| Formula | Symmetry | System | Method | Remark | Result |
|---|---|---|---|---|---|
| In2Ga4Te5Se | - | neutral Te vacancy (site 5 of 5) in a sheet, 36-atom cell | DFT (r2SCAN) | doubtful | conduction band minimum below the vacuum level 3.75 eV |
| Au4InSn2 | Pbam | Pt substituting for Au (next to 2 Au, 2 In and 3 Sn), 1 in 16 | AM05 | doubtful | electronic DOS in a window of about ±0.4 eV centered on the Fermi energy 0.317 states/eV per atom |
| Pt3In2 | P63/mmc, #194 | Cu-on-Pt substitution, 1 in 24 | optB88-vdW | doubtful: it includes the strain energy of another functional's geometry | substitution energy 0.63 eV |
| beta-Y2Si2O7 | - | Ca-on-Y substitution, 1 in 6 | DFT-PBEsol | - | total magnetic moment per cell 0.957 μ_B; maximum local spin moment 0.162 μ_B |